Calculated properties

| compound | case | method | remark | result |
|---|---|---|---|---|
| (2×1)-reconstructed silicon (100) surface with one chlorine atom bonded to each dimer atom | one impact of a neutral 5 eV Cl atom, incident along the normal, on a line that passes 1.91 Å from Si 1.2 Å below the top and 0.14 Å from Si 2.5 Å below the top, slab at 0 K, at the moment of the greatest force on the projectile | r²SCAN molecular dynamics | one trajectory, not a mean | F_projectile 6.6 eV/Å; projectile–nearest Si distance 2.09 angstrom; vertical distance of the projectile below the host's top atom (negative above it) 0.44 angstrom; projectile KE 1.62 eV |
| HF-treated α-cristobalite SiO2(101), 4.9 single silanols and 2.5 added HF per nm² | one impact of a neutral 25 eV Ar atom, incident along the normal, on a line that passes 1.30 Å from O 1.1 Å below the top and 0.26 Å from Si 2.1 Å below the top, slab at 0 K, at the moment of the greatest force on the projectile | r²SCAN molecular dynamics | one trajectory, not a mean | F_projectile 30.1 eV/Å; projectile–nearest Si distance 1.64 angstrom; vertical distance of the projectile below the host's top atom (negative above it) 0.69 angstrom; projectile KE 3.45 eV |
| single layer of WSe2 | one impact of a neutral 50 eV Ar atom, incident along the normal, on a line that passes 1.12 Å from Se at the top and 1.16 Å from W 1.7 Å below the top, slab at 0 K, at the moment of the greatest force on the projectile | r²SCAN molecular dynamics | one trajectory, not a mean | F_projectile 46.8 eV/Å; projectile–nearest Se distance 1.56 angstrom; vertical distance of the projectile below the host's top atom (negative above it) -0.83 angstrom; projectile KE 27.51 eV |
| bare Mo(110) surface | one impact of a neutral 25 eV Cl atom, incident along the normal, aimed at a point 0.1 Å from the highest Mo atom, on a line that passes 0.10 Å from Mo at the top and 1.47 Å from Mo 2.1 Å below the top, slab at 0 K, at the moment of the greatest force on the projectile | r²SCAN molecular dynamics | one trajectory, not a mean | F_projectile 88.6 eV/Å; projectile–nearest Mo distance 1.42 angstrom; vertical distance of the projectile below the host's top atom (negative above it) -1.34 angstrom; projectile KE 0.85 eV |
| fluorinated monoclinic HfO2(-111), with 18.3 F per nm² | one impact of a neutral 50 eV Ar atom, incident along the normal, aimed at a point 0.1 Å from the highest atom, which is F, on a line that passes 0.08 Å from F 1.8 Å above the top and 0.69 Å from Hf at the top, slab at 0 K, at the moment of the greatest force on the projectile | r²SCAN molecular dynamics | one trajectory, not a mean | F_projectile 54.3 eV/Å; projectile–nearest F distance 1.30 angstrom; vertical distance of the projectile below the host's top atom (negative above it) -2.69 angstrom; projectile KE 15.92 eV |